Computed values

Crystal, Symmetry, System, Theory, Remark, Result
monoclinic hafnium oxide, -, "point defect W_Hf, charge -2, spin 1, about C1 symmetry, nucleus: O with 3 Hf at 2.14 to 2.20 Å and 1 W at 2.36 Å, 2.36 Å from the atom with the most spin", DD-PBE0 on HSE06 geometries, this charge is never the stable one, isotropic part of the ¹⁷O hyperfine tensor -7.75 MHz; electron–nuclear dipolar coupling constant T for ¹⁷O (A∥ = A_iso + 2T) -1.50 MHz; eQV_zz/h at the ¹⁷O nucleus -0.67 MHz; Voronoi spin population of the atom 0.058 electrons
alpha-alumina, #167, "(Va_O–Va_O) defect complex, charge +1, spin 1/2, about Ci symmetry, nucleus: O with 4 Al at 1.85 to 2.00 Å, 1.95 Å from the atom with the most spin, mean of 2 alike", HSE06, -, isotropic part of the ¹⁷O hyperfine tensor -21.9 MHz; electron–nuclear dipolar coupling constant T for ¹⁷O (A∥ = A_iso + 2T) -3.52 MHz; eQV_zz/h at the ¹⁷O nucleus 2.86 MHz; EFG asymmetry parameter η 0.72; Voronoi spin population of the atom 0.024 electrons; s-projected spin magnetization within the atom's PAW sphere 0.002 electrons
α-quartz SiO2, P3221, "interstitial Na, charge 0, spin 1/2, about C1 symmetry, nucleus: O with 2 Si at 1.60 to 1.76 Å and 1 Na at 2.42 Å, 1.76 Å from the atom with the most spin", r²SCAN on HSE06 geometries, this charge is never the stable one; in a test radical the isotropic part was over 25% off the all-electron value, isotropic part of the ¹⁷O hyperfine tensor -132 MHz; electron–nuclear dipolar coupling constant T for ¹⁷O (A∥ = A_iso + 2T) -18.6 MHz
wurtzite zinc oxide, -, "(Ga_Zn–Va_Zn) defect complex, charge +1, spin 1, about Cs symmetry, nucleus: O with 3 Zn at 2.00 to 2.01 Å, with the most spin, mean of 2 alike", PBEsol on HSE06 geometries, -, isotropic part of the ¹⁷O hyperfine tensor -8.81 MHz; electron–nuclear dipolar coupling constant T for ¹⁷O (A∥ = A_iso + 2T) -28.6 MHz; eQV_zz/h at the ¹⁷O nucleus -3.02 MHz; Voronoi spin population of the atom 0.427 electrons
hexagonal germanium dioxide, -, "point defect N_O, charge 0, spin 1/2, about C1 symmetry, nucleus: O with 2 Ge at 1.74 to 1.75 Å, 3.29 Å from the atom with the most spin", DD-PBE0 on HSE06 geometries, -, isotropic part of the ¹⁷O hyperfine tensor -3.19 MHz; electron–nuclear dipolar coupling constant T for ¹⁷O (A∥ = A_iso + 2T) -0.97 MHz; eQV_zz/h at the ¹⁷O nucleus -7.56 MHz; Voronoi spin population of the atom 0.006 electrons
monoclinic zirconia, #14, "(N_O–H_i) defect complex, charge +1, spin 1/2, on the O site with 3 Zr at a mean 2.09 Å, about C1 symmetry, nucleus: O with 3 Zr at 2.06 to 2.16 Å, 2.64 Å from the atom with the most spin", PBEsol on HSE06 geometries, this charge is never the stable one, isotropic part of the ¹⁷O hyperfine tensor -16.4 MHz; electron–nuclear dipolar coupling constant T for ¹⁷O (A∥ = A_iso + 2T) -17.4 MHz; eQV_zz/h at the ¹⁷O nucleus -1.60 MHz; Voronoi spin population of the atom 0.113 electrons
anatase titanium dioxide, #141, "(Al_Ti–Va_O) defect complex, charge +2, spin 1/2, about C1 symmetry, nucleus: O with 3 Ti at 2.05 to 2.23 Å, with the most spin", HSE06, the defect's images may have set the spin's place, isotropic part of the ¹⁷O hyperfine tensor -49.8 MHz; electron–nuclear dipolar coupling constant T for ¹⁷O (A∥ = A_iso + 2T) -129 MHz; eQV_zz/h at the ¹⁷O nucleus -14.3 MHz; EFG asymmetry parameter η 0.18; Voronoi spin population of the atom 0.880 electrons; s-projected spin magnetization within the atom's PAW sphere 0.013 electrons
sinoite (disilicon dinitride oxide), -, "point defect B_Si, charge +1, spin 1, about C1 symmetry, nucleus: O with 1 B at 1.42 Å and 1 Si at 1.64 Å, 2.49 Å from the atom with the most spin", r²SCAN on HSE06 geometries, in a test radical the isotropic part was over 25% off the all-electron value, isotropic part of the ¹⁷O hyperfine tensor -13.2 MHz; electron–nuclear dipolar coupling constant T for ¹⁷O (A∥ = A_iso + 2T) 4.32 MHz
zircon-type ZrSiO4, -, "point defect Va_Zr, charge -3, spin 1/2, about Cs symmetry, nucleus: O with 1 Si at 1.63 Å and 2 Zr at 2.13 to 2.32 Å, 2.86 Å from the atom with the most spin, mean of 2 alike", DD-PBE0 on HSE06 geometries, this charge is never the stable one; the state is in doubt, isotropic part of the ¹⁷O hyperfine tensor -3.85 MHz; electron–nuclear dipolar coupling constant T for ¹⁷O (A∥ = A_iso + 2T) -3.51 MHz; Voronoi spin population of the atom 0.018 electrons
monoclinic gallium oxide, -, "(N_O–Va_O) defect complex, charge 0, spin 1/2, on the O site with 3 Ga at a mean 1.91 Å and the O site with 4 Ga at a mean 2.01 Å, about Cs symmetry, nucleus: O with 4 Ga at 1.88 to 2.07 Å, 1.88 Å from the atom with the most spin", r²SCAN on HSE06 geometries, this charge is never the stable one; in a test radical the isotropic part was over 25% off the all-electron value, isotropic part of the ¹⁷O hyperfine tensor -40.1 MHz; electron–nuclear dipolar coupling constant T for ¹⁷O (A∥ = A_iso + 2T) -7.04 MHz
InGaZnO4 (IGZO), #10, "point defect Fe_Ga, Ga and Zn ordered in rows, charge 0, spin 5/2, about Cs symmetry, nucleus: O with 1 Ga at 1.88 Å, 1 Fe at 1.92 Å and 1 Zn at 1.99 Å, 1.92 Å from the atom with the most spin, mean of 2 alike", PBEsol on HSE06 geometries, -, isotropic part of the ¹⁷O hyperfine tensor -12.0 MHz; electron–nuclear dipolar coupling constant T for ¹⁷O (A∥ = A_iso + 2T) -1.93 MHz; eQV_zz/h at the ¹⁷O nucleus 3.81 MHz; Voronoi spin population of the atom 0.184 electrons
C (carbon), #227, "(O_C–Va_C) defect complex, charge -2, spin 1, about Cs symmetry, nucleus: O with 2 C at 1.40 Å, part of the defect, 2.39 Å from the atom with the most spin", DD-PBE0 on HSE06 geometries, -, isotropic part of the ¹⁷O hyperfine tensor -1.46 MHz; electron–nuclear dipolar coupling constant T for ¹⁷O (A∥ = A_iso + 2T) -0.83 MHz; eQV_zz/h at the ¹⁷O nucleus -13.1 MHz; Voronoi spin population of the atom 0.022 electrons
bixbyite In2O3, Ia-3, "interstitial O, charge +1, spin 1/2, about C1 symmetry, nucleus: O with 1 O at 1.32 Å and 2 In at 2.20 to 2.27 Å, 1.32 Å from the atom with the most spin", PBEsol on HSE06 geometries, -, isotropic part of the ¹⁷O hyperfine tensor -15.3 MHz; electron–nuclear dipolar coupling constant T for ¹⁷O (A∥ = A_iso + 2T) -60.9 MHz; eQV_zz/h at the ¹⁷O nucleus -13.8 MHz; Voronoi spin population of the atom 0.356 electrons
ordered Hf0.5Zr0.5O2, #7, "point defect Va_O, polar orthorhombic phase, Hf and Zr in alternate (001) planes, charge +1, spin 1/2, on the O site with 1 Hf and 2 Zr at a mean 2.11 Å, about C1 symmetry, nucleus: O with 2 Zr at 2.14 to 2.15 Å and 2 Hf at 2.14 to 2.29 Å, 2.15 Å from the atom with the most spin", DD-PBE0 on HSE06 geometries, -, isotropic part of the ¹⁷O hyperfine tensor -13.3 MHz; electron–nuclear dipolar coupling constant T for ¹⁷O (A∥ = A_iso + 2T) -2.06 MHz; eQV_zz/h at the ¹⁷O nucleus -1.18 MHz; Voronoi spin population of the atom 0.014 electrons
HfSiO4 (hafnium silicate), #141, "(H_i–H_i) defect complex, charge -1, spin 1/2, about C2 symmetry, nucleus: O with 1 Si at 1.74 Å and 2 Hf at 2.10 to 2.11 Å, 2.1 Å from the atom with the most spin, mean of 2 alike", PBEsol on HSE06 geometries, this charge is never the stable one, isotropic part of the ¹⁷O hyperfine tensor 2.30 MHz; electron–nuclear dipolar coupling constant T for ¹⁷O (A∥ = A_iso + 2T) -5.41 MHz; eQV_zz/h at the ¹⁷O nucleus 2.54 MHz; Voronoi spin population of the atom 0.032 electrons
silicon-I, -, "(Au_Si–O_i) defect complex, charge 0, spin 1/2, about Cs symmetry, nucleus: O with 2 Si at 1.62 to 1.63 Å, part of the defect, 3.79 Å from the atom with the most spin", PBEsol on HSE06 geometries, -, isotropic part of the ¹⁷O hyperfine tensor 0.45 MHz; electron–nuclear dipolar coupling constant T for ¹⁷O (A∥ = A_iso + 2T) 0.06 MHz; eQV_zz/h at the ¹⁷O nucleus -4.90 MHz; Voronoi spin population of the atom 0.004 electrons
rutile tin dioxide, #136, "(Va_Sn–H_i) defect complex, charge -2, spin 1/2, about C1 symmetry, nucleus: O with 2 Sn at 2.07 to 2.10 Å, with the most spin", HSE06, -, isotropic part of the ¹⁷O hyperfine tensor -50.0 MHz; electron–nuclear dipolar coupling constant T for ¹⁷O (A∥ = A_iso + 2T) -134 MHz; eQV_zz/h at the ¹⁷O nucleus -14.3 MHz; EFG asymmetry parameter η 0.68; Voronoi spin population of the atom 0.915 electrons; s-projected spin magnetization within the atom's PAW sphere 0.013 electrons